Computed values

Compound	Symmetry	Method	Result
Co3La4NiO12	P-1, triclinic	r²SCAN+U	electron effective mass m* 1.70 m0
CaCu3O4	Cmmm	DFT (r2SCAN)	Pugh's ratio B/G 2.34; longitudinal wave velocity 5.85 km/s; transverse sound velocity 3.05 km/s; mean sound speed 3.42 km/s; Debye temp. 444 K; lower limit of lattice thermal conductivity 1.3 W/(m K)
AsInS3	Pnma, orthorhombic	r²SCAN+rVV10	Pugh's ratio B/G 1.85; longitudinal wave velocity 3.41 km/s; transverse sound velocity 1.91 km/s; mean sound speed 2.13 km/s; Debye temp. 223 K; lower limit of lattice thermal conductivity 0.50 W/(m K)
Al5IrNiSr	Imm2, orthorhombic	DFT (r2SCAN)	compression modulus 80 GPa
Fe3P2Pd	Pmc21, orthorhombic	DFT (r2SCAN)	density of electronic states at ε_F 0.25 per eV per atom
Al2AuZr	Cmcm, orthorhombic	DFT (r2SCAN)	R at λ = 450 nm 50 %; R at λ = 550 nm 50 %; R at λ = 633 nm 53 %; R at λ = 650 nm 53 %
Co8VZr3	R3m, rhombohedral	DFT (r2SCAN)	Zr 4d electron count per atom (filled states) 3.2; Zr 4d-band center vs. E_F (occupied states) -2.59 eV; V 3d electron count per atom (filled states) 3.8; V 3d-band center vs. E_F (occupied states) -1.41 eV; Co 3d electron count per atom (filled states) 7.8; Co 3d-band center vs. E_F (occupied states) -2.43 eV
C14H15ClN2	P21, monoclinic	r²SCAN+rVV10	E_above_hull 207 meV atom⁻¹; E_coh 4.86 eV/atom; ρ 1.32 g cm⁻³